PET-OMat-S (machine-learned potential) predicts that trigonal Ni1 Pt1 Sn2 in P-3m1 has a bulk modulus B of 116 GPa.

MACE-MPA-0 (machine-learned potential) gives tetragonal O4 Sc1 Ta1 in P-4m2 a formation energy of -3.21 eV per atom.

PBE+U predicts that monoclinic Al2 Ba3 O8 Zr1 in Cm (on the lattice of Ba3Al2TiO8) has a hole conductivity effective mass (directional harmonic mean) of 2.829 mₑ.

GGA-PBEsol gives GaB2N2As in P3m1 (at 10 GPa) an atomic volume of 9.9 A^3/atom.

SevenNet-0 (machine-learned potential) predicts that monoclinic Cd3 Hg3 S4 Se2 in Cm (-1.6% uniaxial strain along [100]) has an atomic volume of 27.8 A^3/atom.

r2SCANh predicts that rhombohedral Al4C3 in R-3m has a calculated smallest valence-to-conduction band gap at the same k-point of 2.978 eV.

DFT-LDA predicts that trigonal S2 Ti1 in P-3m1 has a density of states within about 0.2 eV of the Fermi energy of 0.209 states/eV per atom and a mean magnitude of the group velocity on the Fermi surface of 3.545 10⁵ m/s.

DFT-LDA predicts that ScAs in F-43m (remark: without LO-TO splitting) has a highest Γ-point phonon frequency of 257 cm⁻¹.